Calculated properties

Within r2SCAN+rVV10 on rev-vdW-DF2 geometries, an ordered monolayer of the carboxylic acid C12H25NO2 (R-COOH → RCOO* + ½ H2, R = 11-aminoundecyl) on adsorbate-free TiN(100) (remark: not checked against measurements; a small difference, which magnifies errors) is found to have a grafting energy per additional molecule between grafting densities of 3.20 and 3.74 nm⁻² (negative = favourable) of -3.9 eV and a grafting energy per additional molecule between grafting densities of 3.74 and 4.48 nm⁻² (negative = favourable) of -3.4 eV.
Within optB88-vdW on rev-vdW-DF2 geometries, an ordered monolayer of the sulfonic acid C18H38O3S (R-SO3H → RSO3* + ½ H2, R = octadecyl) on bare Au(111) substrate (remark: not checked against measurements; without the herringbone reconstruction; a small difference, which magnifies errors) is found to have a grafting energy per additional molecule between grafting densities of 3.43 and 3.92 nm⁻² (negative = favourable) of -2.3 eV and a grafting energy per additional molecule between grafting densities of 3.92 and 4.58 nm⁻² (negative = favourable) of -3.0 eV.
Within optB88-vdW on rev-vdW-DF2 geometries, an ordered monolayer of the sulfonic acid C6H6O3S (R-SO3H → RSO3* + ½ H2, R = phenyl) on bare Ru(0001) substrate (remark: not checked against measurements; a small difference, which magnifies errors) is found to have a grafting energy per additional molecule between grafting densities of 3.17 and 3.97 nm⁻² (negative = favourable) of -3.0 eV and a grafting energy per additional molecule between grafting densities of 3.97 and 4.54 nm⁻² (negative = favourable) of -2.6 eV.
An ordered monolayer of the alcohol C18H38O (R-OH → RO* + H*, R = octadecyl, H* on a surface anion) on bare tetragonal SrTiO3(001), TiO2-ended was studied in optB88-vdW on rev-vdW-DF2 geometries (remark: not checked against measurements; a small difference, which magnifies errors; at one density or more, protons moved, so the layer isn't quite the equation's product), where its grafting energy per additional molecule between grafting densities of 3.30 and 4.95 nm⁻² (negative = favourable) equals -3.3 eV.
Within optB88-vdW on rev-vdW-DF2 geometries, an ordered monolayer of the aminosilane C22H49NSi (O-H* + R-SiMe2(NMe2) → O-SiMe2R* + HNMe2, R = octadecyl) on hydroxylated wurtzite ZnO(0001), with 5.6 bridging OH per nm² (remark: not checked against measurements; the polar slab has an unscreened field; a small difference, which magnifies errors) is found to have a grafting energy per additional molecule between grafting densities of 2.22 and 2.77 nm⁻² (negative = favourable) of -3.3 eV.
An ordered monolayer of the carboxylic acid C9H18O2 (R-COOH → RCOO* + H*, R = octyl, H* on a surface anion) on bare SnO$_2$(110) in the rutile structure was studied in BEEF-vdW on rev-vdW-DF2 geometries (remark: not checked against measurements; sensitive to the slab's thickness; a small difference, which magnifies errors; at one density or more, not every molecule is bonded to the surface; at one density or more, protons moved, so the layer isn't quite the equation's product), where its grafting energy per additional molecule between grafting densities of 3.11 and 4.66 nm⁻² (negative = favourable) equals -0.7 eV.
An ordered monolayer of the alcohol C10H5F17O (R-OH → RO* + H*, R = 1H,1H,2H,2H-perfluorodecyl, H* on a surface anion) on clean monoclinic ZrO$_2$(001) was studied in optB88-vdW on rev-vdW-DF2 geometries (remark: not checked against measurements; the surface may rebuild to a lower form; a small difference, which magnifies errors), where its grafting energy per additional molecule between grafting densities of 2.48 and 3.73 nm⁻² (negative = favourable) equals -2.7 eV.
An ordered monolayer of the amine C10H6F17N (R-NH2 → RNH2*, R = 1H,1H,2H,2H-perfluorodecyl) on bare Ti(0001) was studied in r2SCAN+rVV10 on rev-vdW-DF2 geometries (remark: not checked against measurements; r2SCAN+rVV10's magnetism here may be an artefact; a small difference, which magnifies errors; at one density or more, without spin, though the layer may be magnetic), where its grafting energy per additional molecule between grafting densities of 2.25 and 2.69 nm⁻² (negative = favourable) equals -2.7 eV and its grafting energy per additional molecule between grafting densities of 2.69 and 3.37 nm⁻² (negative = favourable) equals -1.7 eV.